Computed values

formula & space group & case & experiment & functional & remark & result \\
\hline
triclinic Sc7AuBi8Sr16O48 & P-1, No. 2 & (100) slab & - & r²SCAN & - & surface energy 1.2 J/m² \\
trigonal ordered Ge0.5Si0.5O2 & P3121, No. 152 & - & - & r²SCAN & - & volume 13 Å³ per atom \\
monoclinic TaIrO4 & C2/c, No. 15 & - & - & HSE06 & - & calculated least direct gap 2.27 eV; calculated band gap with spin-orbit coupling 2.15 eV; density 10.72 g/cm³; energy above competing phases 48 meV/atom \\
tetragonal BaLiN & P42/mmc, No. 131 & (100) slab & - & r²SCAN & - & surface energy 0.6 J/m² \\
orthorhombic LiSbO3 & Pnna, No. 52 & - & - & r²SCAN+rVV10 & - & density-of-states mass of the electrons 0.44 mₑ; density-of-states mass of the holes 3.40 mₑ; electrons' least distance to the next band, among the states near their edge 1.91 eV; electron mass in the lightest direction 0.39 mₑ; electron mass in the heaviest direction 0.56 mₑ; distance from the electrons' edge to the other spin's 0.00 eV \\
rhombohedral In4CdSb4Se & R3m, No. 160 & - & - & the study of doping limits (r²SCAN+rVV10, against HSE06's band edges) & - & n-type doping limit below the conduction-band bottom -0.36 eV; p-type doping limit above the valence-band top -0.18 eV \\
monoclinic La2Si2O7 & P21/c, No. 14 & (10-1) slab, against: SiC & - & HSE06, as a correction to r²SCAN & - & ionisation energy by HSE06 8.09 eV; electron affinity by HSE06 1.62 eV \\
TlBa2TaNb2O10 & Cmcm & - & - & r²SCAN & - & volume 16 Å³ per atom \\
BiCuO2 & P21/m & - & - & r²SCAN+U+rVV10 & - & magnetic moment 0.0 μB per atom \\
rhombohedral SnTa2ZrC2 & R-3m, No. 166 & - & - & r²SCAN & - & shear modulus 105 GPa; Young's modulus 261 GPa \\
hexagonal Ni5Zr & P6/mmm, No. 191 & - & - & r²SCAN & - & magnetic moment 0.3 μB per atom \\
monoclinic Mn14AgS14At & C2, No. 5 & - & - & HSE06 & - & volume 23 Å³ per atom \\
monoclinic W2LaBaON5 & Cm, No. 8 & (001) slab & - & r²SCAN & may be polar & surface energy 1.7 J/m² \\
LiCuIn2S4 & I-4 & - & - & r²SCAN+rVV10 & - & magnetic moment 0.0 μB per atom \\
ZnAl3 & Pm-3m & - & - & r²SCAN & - & volume 16 Å³ per atom \\
NaBa5(BO3)3Te & I4/mcm & - & - & HSE06 & - & magnetic moment 0.0 μB per atom \\
orthorhombic Ga2Ba3N4 & Pnna, No. 52 & - & density = 6.148 g/cm³ (orthorhombic, calculated from X-ray cell) & r²SCAN+rVV10 & - & density 6.24 g/cm³; energy above competing phases -30 meV/atom; cohesive energy 4.34 eV/atom \\
trigonal ordered MoTe1.5Se0.5 & P3m1, No. 156 & - & - & HSE06 & - & calculated band gap 1.0 eV \\
orthorhombic ZrCs2O3 & Cmce, No. 64 & (010) slab & - & r²SCAN+rVV10 & - & surface energy 0.2 J/m² \\
hexagonal Ga5TlPt6 & P-62m, No. 189 & - & - & r²SCAN & - & volume 18 Å³ per atom \\
monoclinic TiZnN2 & P21, No. 4 & - & - & r²SCAN+rVV10 & - & formation energy -1.1 eV per atom \\
hexagonal OsMoC & P63mc, No. 186 & - & - & r²SCAN & - & bulk modulus 368 GPa \\
hexagonal SnBe4BaO7 & P63mc, No. 186 & - & - & r²SCAN+rVV10 & - & bulk modulus 197 GPa \\
monoclinic NiAg3F6 & P21/c, No. 14 & element: Ag & - & r²SCAN+U+V (U and V by linear response) & - & largest moment of an atom by r2SCAN+U+V 1.76 μB \\